First-principles data

monoclinic Fe₂VS₄ [Cc, #9] was studied in r2SCAN+rVV10, where its formation energy equals -0.8 eV per atom.